[Ru(NH3)5(H2O)]³⁺(aq), six-coordinate octahedral, total spin 1/2; B3LYP-D4/C-PCM with 12 explicit outer waters; ⟨r(Ru–NH₃)⟩: 2.113 Å; mean bond length ⟨Ru–Ow⟩: 2.077 Å; number of hydrogen bonds donated to outer-sphere water molecules: 12; number of solute–outer water hydrogen bonds with the solute as acceptor: 1
gas-phase reaction GaMe2(OiPr) + H2O → GaMe2(OH) + iPrOH; transition-state theory on ωB97M-V//PBE0-D3(BJ) (remark: not checked against measurements; the saddle lies below the separated products; the reactants first form a complex; the barrier from the reactants' complex may be much higher); log10 of the effective first-order rate constant in s⁻¹ for 100 Pa of coreactant at 200 °C: 5.7; log10 of the effective first-order rate constant in s⁻¹ for 100 Pa of coreactant at 300 °C: 5.0; log10 of the effective first-order rate constant in s⁻¹ for 100 Pa of coreactant at 400 °C: 4.6
SrF2(111), reaction Sr* + 2 F* + Al(CH3)3(g) → Sr vacancy + SrF(CH3)(g) + AlF(CH3)2(g) at a top Sr atom (originally bonded to 7 F), 1.29 nm² cell; rev-vdW-DF2//r²SCAN+rVV10 (remark: r2SCAN+rVV10 missed its lab check on which materials etch); overall reaction energy per removed atom: 6.82 eV
Gd,Ge-codoped polar orthorhombic (Pca2_1) ZrO2 with Gd on 6.25% and Ge on 3.12% of the cation sites and compensating vacancies on 1.56% of the O sites, fully relaxed (zero stress), one Zr29Gd2GeO63 SQS realization, single ferroelectric domain, Voigt axes 1 ∥ long lattice vector and 3 ∥ P counted from fluorite; r²SCAN+rVV10 (remark: not checked against measurements); d31: -0.3 pm/V; d32: -3.6 pm/V; d15: 2.9 pm/V; d24: 13.9 pm/V
bare (10-10) face of GaN, surface Ga atom (bonded to 3 N, and to O of the adsorbate; 0.1 Å below the adsorbate-free surface's top heavy atom) beside reacted MoO2Cl2 (split into ClMoO2 (on Ga and N) and Cl (on Ga)), adsorbate coverage of 1.01 per nm²; r²SCAN ΔSCF on r²SCAN+rVV10 geometries (remark: its lab check passed, but had no case like this; its calibration, in a metal, may not carry over; other products may be lower); Ga 2p3/2 XPS peak position on a binding-energy scale zeroed at the adsorbate-free surface's vacuum level and calibrated with one measured line: 1121.81 eV
a-InGaZnO4 cooled at a rate of 270 × 10¹² K/s, Ga atom (bonded to 4 O; 2.83 Å from the defect) at an O vacancy holding one H (charge +1; as H on metal; the missing O was bonded to 2 In and 2 Zn; nearest metals Zn at 1.8 Å, Zn at 1.8 Å, In at 2.6 Å, In at 2.7 Å and Ga at 2.8 Å); LAK on r²SCAN geometries (remark: such values missed their lab check; a learned potential made the glass); C_Q (e²qQ/h) of ⁷¹Ga: -17.0 MHz
MnP-type NiSi (101) twin boundary with Si in place of Ni, 1.98 at/nm² of solute; PBEsol + Landauer transport (remark: the same calculation in r2SCAN missed its lab check on pure metals' clean boundaries; a lower structure may exist; may not be converged); solute-induced increase in specific grain boundary resistance: -0.31 fΩ m²; resistance-area product: 1.30 fΩ m²; electron reflection coefficient R (mean): 45.1 %; ballistic Landauer conductance per unit area: 0.3473 ×10¹⁵ S/m²
gas-phase electron-impact dissociative ionization e + BH2(PH3) → BH2⁺ + PH3 + 2e; B2GP-PLYP-D3(BJ)//ωB97X-D3(BJ) (remark: not checked against measurements); thermodynamic threshold (T = 0 K): 9.68 eV